At the SCAN+rVV10 level, the (11-20) surface plane of LaPd₂Ga [R-3m, #166] (film 13.1 angstroms in thickness) (remark: doubtful: it includes the strain energy of another functional's geometry) shows a surface energy γ of 1.36 J/m2.

At the vdW-DF3-opt1 level, the (100) surface of SrCuZn2Ga [Imm2] (8.5 Å film) (remark: doubtful: it includes the strain energy of another functional's geometry) shows a surface energy γ of 1.01 J/m2.